compound & space group & system & functional & remark & result \\
\hline
substitutional chlorine impurity (Cl_O) in an amorphous oxide of In and Ga in the atomic ratio 1:1 & - & 3-fold O site, pre-defect bonds to Ga of 1.85/1.88/2.04 Å & HISS & a learned potential made the glass; not checked against measurements; one site in one model & Fermi level, counted upwards from the conduction band minimum, at which the ion takes two electrons and parts into a neutral O vacancy and a distant ion (charge +1) 0.26 eV \\
gaseous AlH3(CO) & - & name: carbonyltrihydridoaluminium & binary-encounter-Bethe (BEB) theory on Hartree-Fock orbitals with an ωB97M-V threshold & this method missed its lab check & maximum total ionisation cross section by electron impact 7.02 Å² \\
single P adatom on 1L-WSe$_{2}$ & - & - & transition-state theory on rev-vdW-DF2 with r2SCAN+rVV10's prefactor & the same calculation in r2SCAN+rVV10 missed its lab check on barriers; the search for paths was incomplete; a saddle lies slightly off the traced path; assumes that the spin changes freely along the path & rate constant k$_{hop}$(25 °C) per path, easiest direction 4.1e+08 s⁻¹; rate constant k$_{hop}$(100 °C) per path, easiest direction 3.7e+09 s⁻¹; rate constant k$_{hop}$(250 °C) per path, easiest direction 4.7e+10 s⁻¹; rate constant k$_{hop}$(400 °C) per path, easiest direction 1.9e+11 s⁻¹ \\
solution equilibrium [GeF(H$_{2}$O)$_{2}$]^+ + H$_{2}$O <=> [GeF(OH)(H$_{2}$O)$_{2}$] + H^+ (water as solvent) & - & - & DLPNO-CCSD(T)/CBS//B3LYP-D4 plus ωB97M-V/SMD solvation with no outer waters and a literature proton hydration energy & the same calculation in ωB97M-V/SMD missed its lab check; the method's mean absolute error on like measurements is 4.4 log units & pK_a at 25 °C -0.9 \\
gaseous AgCl(CNMe) & - & name: chloro(methyl isocyanide)silver & binary-encounter-Bethe (BEB) theory on G0W0 levels//ωB97X-D3(BJ) & not checked against measurements & electron collisional ionisation rate coefficient in a Maxwellian plasma with kT_e = 2 eV 6.4e-16 m³/s; electron collisional ionisation rate coefficient in a Maxwellian plasma with kT_e = 3 eV 4.5e-15 m³/s; electron collisional ionisation rate coefficient in a Maxwellian plasma with kT_e = 5 eV 2.5e-14 m³/s; electron collisional ionisation rate coefficient in a Maxwellian plasma with kT_e = 10 eV 1.2e-13 m³/s \\
HfO$_{2}$(-111) (monoclinic, clean surface) & - & Ti atom (in I3Ti; bonded to 3 I, and to 2 O of the surface) of reacted TiI4 (split into I3Ti (on Hf and O) and I (on Hf)), at a coverage of 0.76/nm² & r2SCAN on r2SCAN+rVV10 geometries & other products may be lower & Ti Bader charge (ground state) 1.96 e \\
α-AlF3 & R-3c & interstitial Au, in the growth that favours it most, with chemical potentials relative to the elements of 0 eV for Au & r2SCAN with HSE06 band edges & a lower state may be missing; not checked against measurements & E$_{form}$ at the VBM (q = +1) -0.38 eV; E$_{form}$ at the VBM (q = 0) 6.79 eV; formation energy with the Fermi level at midgap 4.87 eV \\
zinc blende AlP & F-43m & Ba replacing Al, dopant-favourable growth limit, (Δμ_Ba, Δμ_Al) = (-2.41, -1.19) eV with respect to the elements & r2SCAN with HSE06 band edges & not converged with the cell's size; not checked against measurements & E$_{form}$ at the VBM (q = +2) 3.31 eV; E$_{form}$ at the VBM (q = +1) 3.06 eV; E$_{form}$ at the VBM (q = 0) 3.82 eV; E$_{form}$ at the VBM (q = -1) 5.24 eV; formation energy with the Fermi level at midgap 3.82 eV \\